When wurtzite AlN co-doped with Mg (25% of cation sites) and Sn (25% of cation sites) (zero pressure, single Al24Mg12Sn12N48 SQS realization, uniform (no nucleation or domain walls) switching through the layered hexagonal structure) is calculated with DFT-LDA (remark: not checked against measurements), the polarization switching barrier is 181.5 meV per formula unit, the relative energy of the reversed state (initial state = 0, dopants not redistributed) is 0.4 meV per formula unit and the ferroelectric polarization Ps along c, half of the total reversal 2P_s is 122.9 μC cm⁻². When polar o-ZrO2 with 6.25% of the cations replaced by Ca and 3.12% of the O sites left vacant as compensation (ε = +2% (biaxial), (001) film, Zr30Ca2O62 SQS supercell, uniform P reversal, oxygen moving across the cation planes via a Pbcm structure) is calculated with r2SCAN+rVV10 (remark: not checked against measurements; the polar phase is strongly distorted), the polarization switching barrier is 151.4 meV per formula unit, the relative energy of the reversed state (initial state = 0, dopants not redistributed) is 4.3 meV per formula unit and the ferroelectric polarization Ps along c, half of the total reversal 2P_s is 75.1 μC cm⁻².